{"formula": "Mn3 Sn1", "sg": "#194", "case": "under +1.2% shear between [0001] and [1-100]", "xc": "DFT-PBEsol", "mean NN distance [Å]": 2.494, "d_min(Mn–first shell) [Å]": 2.429, "distance from manganese to the furthest atom in its first coordination sphere [Å]": 2.937}
{"formula": "Cu4 Ge1 Si1 Te6", "sg": "#8", "case": "-2.4% (100) biaxial strain, out-of-plane dimension fixed", "xc": "DFT-r2SCAN", "mean NN distance [Å]": 2.511, "d_min(Ge–first shell) [Å]": 2.566, "distance from germanium to the furthest atom in its first coordination sphere [Å]": 2.713}
{"formula": "Cu2 Pd1 Te6", "sg": "#162", "case": "+1.5% (0001) biaxial strain, out-of-plane dimension fixed", "xc": "DFT-r2SCAN", "mean NN distance [Å]": 2.722, "d_min(Cu–first shell) [Å]": 2.734, "distance from copper to the furthest atom in its first coordination sphere [Å]": 2.734}
{"formula": "LuInS3", "sg": "Cmc21", "case": "on the lattice of ScInS3", "xc": "r2SCAN+D3(BJ)", "mean NN distance [Å]": 2.469, "mean distance d_avg of the 6 nearest atoms from the Lu site [Å]": 2.652}
{"formula": "Ga1 In3 N3 Sb1", "sg": "#156", "case": "under uniaxial strain of +1.5% in the [0001] direction, other dimensions fixed", "xc": "r2SCAN+rVV10", "mean NN distance [Å]": 2.165, "d_min(N–first shell) [Å]": 1.925, "distance from nitrogen to the furthest atom in its first coordination sphere [Å]": 2.214}
{"formula": "Co2 Ni3 Ru2", "sg": "#65", "case": "constrained to the Fe2Co2Ni3 lattice", "xc": "DFT-r2SCAN", "mean NN distance [Å]": 2.354, "mean distance d_avg of the 12 nearest atoms from the Ru site [Å]": 2.532}
{"formula": "Au3 C6 Co1 K1 N6", "sg": "#149", "xc": "DFT-r2SCAN", "mean NN distance [Å]": 1.461}
{"formula": "Pd3 Sb1", "sg": "#221", "case": "constrained to the Ni3Sb lattice", "xc": "DFT-r2SCAN", "mean NN distance [Å]": 2.612, "mean distance d_avg of the 12 nearest atoms from the Pd site [Å]": 2.612}
{"formula": "Au4 Cu4 Ru1", "sg": "#139", "case": "constrained to the RuCu4Ni4 lattice", "xc": "DFT-r2SCAN", "mean NN distance [Å]": 2.431, "mean distance d_avg of the 12 nearest atoms from the Au site [Å]": 2.549}
{"formula": "cubic InP", "sg": "#216", "case": "under +4.5% shear between [001] and [110]", "xc": "DFT-HSE06", "mean NN distance [Å]": 2.537, "d_min(P–first shell) [Å]": 2.537, "distance from phosphorus to the furthest atom in its first coordination sphere [Å]": 2.575}
{"formula": "Ga2 Mo3 Ru3", "sg": "#160", "case": "+3% (0001) biaxial strain, out-of-plane dimension fixed", "xc": "DFT-r2SCAN", "mean NN distance [Å]": 2.613, "d_min(Mo–first shell) [Å]": 2.556, "distance from molybdenum to the furthest atom in its first coordination sphere [Å]": 2.749}
{"formula": "Al2 Cu4 In1 S4 Sc1 Se4", "sg": "#5", "case": "+2% (100) biaxial strain, out-of-plane dimension fixed", "xc": "DFT-r2SCAN", "mean NN distance [Å]": 2.365, "d_min(Al–first shell) [Å]": 2.302, "distance from aluminum to the furthest atom in its first coordination sphere [Å]": 2.421}
{"formula": "Pb4 S5 Zn1", "sg": "#166", "case": "constrained to the Pb4CdS5 lattice", "xc": "DFT-HSE06", "mean NN distance [Å]": 2.905, "mean distance d_avg of the 6 nearest atoms from the Zn site [Å]": 2.723}
{"formula": "Ge10 Pb1 Sn5", "sg": "#156", "case": "+2% (0001) biaxial strain, out-of-plane dimension fixed", "xc": "DFT-r2SCAN", "mean NN distance [Å]": 2.591, "d_min(Ge–first shell) [Å]": 2.458, "distance from germanium to the furthest atom in its first coordination sphere [Å]": 2.777}
{"formula": "Mn5Ga2C3", "sg": "R-3m", "case": "on the lattice of Ti5Ga2C3", "xc": "DFT-PBEsol", "mean NN distance [Å]": 2.201, "first-shell ⟨d⟩ at the Mn site [Å]": 2.052}
{"formula": "Mo2 Nb1 Se4 Te2", "sg": "#187", "case": "under uniaxial strain of +1.6% in the [11-20] direction, other dimensions fixed", "xc": "r2SCAN+D3(BJ)", "mean NN distance [Å]": 2.621, "d_min(Te–first shell) [Å]": 2.777, "distance from tellurium to the furthest atom in its first coordination sphere [Å]": 2.785}
{"formula": "Hf1 Ni1 O6 Sr2", "sg": "#123", "case": "-2.25% (110) biaxial strain, out-of-plane dimension fixed", "xc": "DFT-r2SCAN", "mean NN distance [Å]": 2.057, "d_min(Sr–first shell) [Å]": 2.650, "distance from strontium to the furthest atom in its first coordination sphere [Å]": 2.845}
{"formula": "Mo1 Nb2 O8", "sg": "#35", "xc": "DFT-HSE06", "remark": "doubtful: two programs disagree under PBEsol", "mean NN distance [Å]": 1.826, "d_min(Nb–first shell) [Å]": 1.775}
{"formula": "wurtzite InN", "sg": "#186", "case": "+2.25% (0001) biaxial strain, out-of-plane dimension fixed", "xc": "DFT-r2SCAN", "mean NN distance [Å]": 2.198, "d_min(In–first shell) [Å]": 2.198, "distance from indium to the furthest atom in its first coordination sphere [Å]": 2.200}
{"formula": "Al2 Cr1 Ge1", "sg": "#139", "case": "under +1.8% shear between [100] and [001]", "xc": "DFT-PBEsol", "mean NN distance [Å]": 2.649, "d_min(Al–first shell) [Å]": 2.645, "distance from aluminum to the furthest atom in its first coordination sphere [Å]": 2.792}
{"formula": "Mg1 O5 V2", "sg": "#63", "case": "under +2.25% shear between [001] and [100]", "xc": "DFT-r2SCAN", "mean NN distance [Å]": 1.803, "d_min(V–first shell) [Å]": 1.633, "distance from vanadium to the furthest atom in its first coordination sphere [Å]": 1.633}
{"formula": "γ-Ni", "case": "+1.5% (110) biaxial strain, out-of-plane dimension fixed", "xc": "DFT-PBEsol", "mean NN distance [Å]": 2.448, "d_min(Ni–first shell) [Å]": 2.448, "distance from nickel to the furthest atom in its first coordination sphere [Å]": 2.484}
{"formula": "Sr4Ca2SnGeSe8", "sg": "C2/m", "case": "+3.6% shear strain between [001] and [010]", "xc": "DFT-r2SCAN", "mean NN distance [Å]": 2.969, "d_min(Sn–first shell) [Å]": 2.975, "distance from tin to the furthest atom in its first coordination sphere [Å]": 3.083}
{"formula": "Ge1 Se2", "sg": "#43", "case": "under +1.8% shear between [100] and [010]", "xc": "DFT-r2SCAN", "mean NN distance [Å]": 2.368, "d_min(Ge–first shell) [Å]": 2.361, "distance from germanium to the furthest atom in its first coordination sphere [Å]": 2.382}
{"formula": "Ag1 Cu5 P1", "sg": "#123", "case": "under +6.75% shear between [110] and [001]", "xc": "DFT-r2SCAN", "mean NN distance [Å]": 2.380, "d_min(Cu–first shell) [Å]": 2.293, "distance from copper to the furthest atom in its first coordination sphere [Å]": 3.107}
{"formula": "As1 Hf4 Rh4 Sb3", "sg": "#215", "case": "constrained to the Ti4Rh4Sb3As lattice", "xc": "DFT-HSE06", "mean NN distance [Å]": 2.589, "mean distance d_avg of the 4 nearest atoms from the Hf site [Å]": 2.603}
{"formula": "C6H9N3S2", "sg": "#4", "case": "+2.4% (001) biaxial strain, out-of-plane dimension fixed", "xc": "r2SCAN+D3(BJ)", "mean NN distance [Å]": 1.177, "d_min(S–first shell) [Å]": 1.676, "distance from sulfur to the furthest atom in its first coordination sphere [Å]": 1.677}
{"formula": "In3 Ni5", "sg": "#65", "case": "+1.6% (010) biaxial strain, out-of-plane dimension fixed", "xc": "DFT-r2SCAN", "mean NN distance [Å]": 2.621, "d_min(Ni–first shell) [Å]": 2.587, "distance from nickel to the furthest atom in its first coordination sphere [Å]": 2.849}
{"formula": "Co8 Mn1 W3", "sg": "#115", "case": "constrained to the NbW3Co8 lattice", "xc": "DFT-r2SCAN", "mean NN distance [Å]": 2.480, "mean distance d_avg of the 16 nearest atoms from the Mn site [Å]": 2.808}
{"formula": "Al1 Pd2", "sg": "#194", "case": "constrained to the Pd2Pb lattice", "xc": "DFT-r2SCAN", "mean NN distance [Å]": 2.752, "mean distance d_avg of the 11 nearest atoms from the Al site [Å]": 2.920}
{"formula": "wurtzite-derived ZnSiN2", "case": "under +3% shear between [001] and [100]", "xc": "DFT-HSE06", "mean NN distance [Å]": 1.812, "d_min(Si–first shell) [Å]": 1.730, "distance from silicon to the furthest atom in its first coordination sphere [Å]": 1.751}
{"formula": "InNi4", "sg": "Immm", "case": "on the lattice of PtNi4", "xc": "DFT-r2SCAN", "mean NN distance [Å]": 2.383, "mean distance d_avg of the 12 nearest atoms from the In site [Å]": 2.612}